Simulation summary

H-terminated Si(100)-(2×1) (initially one H per dimer atom) with 0.8 H atoms per nm² replaced by Cl, recoil ejection of SiCl from the surface, single trajectory, recoil energy 9.692 eV, whole SiCl group kicked along the outward surface normal, 3 Si–Si bonds to the surface, group's Si atom 1.94 Å below the topmost atom, 1.18 nm² cell, 0 K by r²SCAN molecular dynamics => perpendicular kinetic energy E_⊥ of SiCl at 9.64 fs 8.72 eV, perpendicular kinetic energy E_⊥ of SiCl at 20.01 fs 6.65 eV, perpendicular kinetic energy E_⊥ of SiCl at 33.35 fs 4.25 eV, perpendicular kinetic energy E_⊥ of SiCl at 48.57 fs 2.86 eV, perpendicular kinetic energy E_⊥ of SiCl at 66.17 fs 2.06 eV, perpendicular kinetic energy E_⊥ of SiCl at 88.17 fs 1.34 eV
amorphous SiO2 with 4.1 OH per nm², reaction O-H* + Mo(NMe2)4 → O-Mo(NMe2)3* + HNMe2 (Mo(NMe2)4 = tetrakis(dimethylamido)molybdenum) at a full inhibitor layer of (dimethylamino)trimethylsilane (bound by SiMe3(NMe2) + H* → SiC3H9* + C2H7N; 2.8 per nm²), less one molecule per cell,, 1.45 nm² cell, gas at 10 Pa by transition-state theory on optB88-vdW//r²SCAN+rVV10 (remark: not checked against measurements; from a constrained structure, not a true saddle; its electronic state is in doubt; one patch of a glass that a learned potential made; the slab has a lower form; with estimated vibrations) => log10(r_net / s⁻¹) per site at 150 °C, competing reactions neglected -6.1, log10(r_net / s⁻¹) per site at 250 °C, competing reactions neglected -5.9, log10(r_net / s⁻¹) per site at 350 °C, competing reactions neglected -5.7
fluorine incorporated in place of oxygen in an amorphous InGaZnO4 network quenched at 270 kelvin per picosecond by DFT-HSE06 (remark: a learned potential made the glass; not checked against measurements; the sites that gave a value needn't be typical) => standard deviation over sites of the reaction energy for filling the O vacancy from ½F2 (charge 0 when empty, +1 when filled, Fermi level at the CBM) 0.40 eV, standard deviation over sites of the reaction energy for filling the O vacancy from ½F2 (charge +2 when empty, +1 when filled, Fermi level at the CBM) 0.56 eV
surface decomposition of Si3H8* to SiH3SiH2SiH2* + H* on the Si termination of NbSi2(10-12) by optB88-vdW//rev-vdW-DF2 (remark: not checked against measurements) => reaction energy for separately adsorbed reactants and products -0.91 eV
nickel disilicide, close-packed B-type step (triangular microfacet) on the (111) surface, fluorite structure, unreconstructed, terrace ending in a whole Si-Ni-Si layer, one layer high, from the vicinal (221) surface with terraces 11.0 Å wide, second lowest-energy edge termination in PBEsol at midway chemical potentials, whose least coordinated atom is Ni with 4 neighbours, with 1 fewer Si atom per period than the crystal and its terraces would have by DFT-PBEsol (remark: the same calculation in r2SCAN+rVV10 missed its lab check) => E_step per period (μ halfway between the pure-element limits) 885 meV, step energy per unit length at chemical potentials midway between the pure-element limits 232.0 meV/Å, step formation energy per period in the Ni-rich limit (μ_Ni of pure Ni) 547 meV, step formation energy per period in the Si-rich limit (μ_Si of pure Si) 1223 meV
three-coordinated Si defect (2 × Si, 1 × O neighbors) near the interface of Si(001) with SiO2, 1.2 Å into the Si from interface 1, total charge 0, reaction: Si• + NH3 → Si-NH2 + H by DFT-HSE06 (remark: one path at one site in one model; the released atom ends up bonded, not free; an end point may not be fully relaxed; more than one step, with one saddle converged; not checked against measurements) => TS energy referenced to the separated reactants, neutral dangling bond and gas-phase NH3 0.51 eV
near-interfacial H_i defect in a heterostructure of HfO2/SiO2 on Si0.5Ge0.5(001) epitaxially strained to Si, 6.7 Å into the Si0.5Ge0.5 from interface 1, the upper (001) face of Si0.5Ge0.5 against SiO2, bonded to 1 Ge + 1 Si at charge +1, bonded to 1 Si at charge -1 by DFT-r2SCAN (remark: one site in one model; includes a wider rearrangement of the stack; its depth differs with its charge; the same calculation in HSE06 missed its lab check) => U_eff (q = 0) -0.42 eV
an isolated pair of neutral Sr and Xe atoms, lowest electronic state found, classical scattering by the repulsive part of the potential, by centre-of-mass energy by scalar-relativistic ωB97M-V (remark: not checked against measurements) => diffusion cross section at 100 eV 6.25 Å², diffusion cross section at 300 eV 3.65 Å², diffusion cross section at 1000 eV 1.91 Å², diffusion cross section at 3000 eV 1.01 Å²
SiMe4 adsorbed on Ir(111), with a quarter layer of O in fcc hollows (2×2), intact molecule, surface coverage 0.98 nm^-2 by r²SCAN+rVV10 (remark: not checked against measurements) => energy of adsorption, negative when adsorption is favorable -0.76 eV
pair of neutral Zn and Hf atoms in vacuum, collision: head-on, energy: CM frame, electronic state: lowest found by scalar-relativistic CCSD(T) (remark: not checked against measurements; lacks spin-orbit coupling, which matters here; less sure, as one determinant describes the pair poorly) => apsis of the collision at 1 eV 2.192 Å, apsis of the collision at 3 eV 1.972 Å, apsis of the collision at 10 eV 1.667 Å
gaseous RuOF by PBE0-D3(BJ) (remark: a ground state's spin is unsure) => central Ru to ligand F bond distance 1.829 Å, central Ru to ligand O bond distance 1.612 Å, q_IAO(Ru) of the central atom 0.93 e, Bader atomic charge at the Ru centre 1.27 e
reaction Ti(N(CH3)2)* + H* → Ti* + HN(CH3)2* on Si-terminated C54-TiSi2(111) by RPBE//rev-vdW-DF2 (remark: this method puts whole depositions too far uphill) => reaction energy for separately adsorbed reactants and products 0.65 eV